First-principles data

Q: What does r²SCAN give for cubic PbCu4Ho (space group F-43m)?
A: The formation energy is -0.14 eV per atom.

Q: What does r²SCAN give for EuSc2ThO6 (space group Pmc21)?
A: The formation energy is -3.77 eV per atom.

Task: estimate the GGA-PBE result for orthorhombic MgSr2Sb2 (space group Cmc21) (no spin).
Answer: formation energy -0.94 eV per atom

Task: estimate the GGA-PBE result for monoclinic CuIrBa2Ge2 (space group P21).
Answer: formation energy -0.52 eV per atom